{"formula": "ML WSe2", "case": "one impact of a neutral 50 eV Ar atom, incidence along the surface normal, lateral distance 1.12 Å to an Se at the top and 1.16 Å to a W 1.7 Å below the top, slab temperature 0 K", "xc": "r²SCAN molecular dynamics", "remark": "not checked against measurements; one trajectory, not a mean", "rotational and vibrational kinetic energy of the Se2 ejected from the front (as it comes clear) [eV]": 1.22}